crystal & symmetry & case & method & remark & result \\
\hline
tetragonal TiSrO$_{3}$ & #140 & vanadium substituting for Ti, charge -1, spin 1, about C1 symmetry, nucleus: Ti with 6 O at 1.85 to 2.04 Å, 3.87 Å from the atom with the most spin & r2SCAN on HSE06 geometries & hardly checked against measurements for such a metal; some of the distortion may be the host's own; in a test radical the isotropic part was over 25% off the all-electron value & A$_{iso}$(⁴⁷Ti) 0.85 MHz; ⁴⁷Ti anisotropic hyperfine coupling b (A∥ = a + 2b) -0.24 MHz \\
rutile TiO$_{2}$ & - & Mg substituting for Ti complexed with an O vacancy (Mg$_{\mathrm{Ti}}$–V$_{\mathrm{O}}$), charge -1, spin 1/2, about C1 symmetry, nucleus: Ti with 6 O at 1.91 to 2.03 Å, 3.53 Å from the atom with the most spin, mean of 2 alike & PBEsol on HSE06 geometries & hardly checked against measurements for such a metal; much of the isotropic part may be the PAW potential's error; the orbital term is left out, and may be large & A$_{iso}$(⁴⁷Ti) -0.12 MHz \\
beta-Si$_{3}$N$_{4}$ & #176 & B substituting for Si complexed with Ti substituting for Si (B$_{\mathrm{Si}}$–Ti$_{\mathrm{Si}}$), charge 0, spin 1/2, about Cs symmetry, nucleus: Ti with 4 N at 1.86 to 1.96 Å, part of the defect, 1.96 Å from the atom with the most spin & r2SCAN on HSE06 geometries & transition-metal guests' couplings missed their lab check; in a test radical the isotropic part was over 25% off the all-electron value & A$_{iso}$(⁴⁷Ti) 6.90 MHz; ⁴⁷Ti anisotropic hyperfine coupling b (A∥ = a + 2b) -1.03 MHz \\
4H-SiC & - & Cl substituting for C complexed with Ti substituting for Si (Cl$_{\mathrm{C}}$–Ti$_{\mathrm{Si}}$), 4H polytype, charge +2, spin 1/2, on the quasi-cubic site of C and the quasi-cubic site of Si, about Cs symmetry, nucleus: Ti with 4 C at 1.96 to 2.34 Å, 1 Cl at 2.42 Å and 1 Si at 2.62 Å, part of the defect and with the most spin & PBEsol on HSE06 geometries & transition-metal guests' couplings missed their lab check; much of the isotropic part may be the PAW potential's error; the orbital term is left out, and may be large & A$_{iso}$(⁴⁷Ti) 21.8 MHz \\
HfSiO4 & I41/amd & Al on Si's site next to Ti on Hf's site, charge +2, spin 3/2, about C1 symmetry, nucleus: Ti with 7 O at 1.93 to 2.30 Å, part of the defect, 4.64 Å from the atom with the most spin & HSE06 hybrid DFT & transition-metal guests' couplings missed their lab check; much of the isotropic part may be the PAW potential's error; the orbital term is left out, and may be large & A$_{iso}$(⁴⁷Ti) 1.53 MHz \\
ferroelectric orthorhombic HfO$_{2}$ & - & F substituting for O complexed with Ti substituting for Hf (F$_{\mathrm{O}}$–Ti$_{\mathrm{Hf}}$), charge +2, spin 1/2, on the O site with 3 Hf at a mean 2.10 Å, about C1 symmetry, nucleus: Ti with 6 O at 1.88 to 2.10 Å and 1 F at 2.47 Å, part of the defect, 2.1 Å from the atom with the most spin & r2SCAN on HSE06 geometries & transition-metal guests' couplings missed their lab check; much of the isotropic part may be the PAW potential's error; the electron may be partly the host's own; the orbital term is left out, and may be large; in a test radical the isotropic part was over 25% off the all-electron value & A$_{iso}$(⁴⁷Ti) 6.49 MHz \\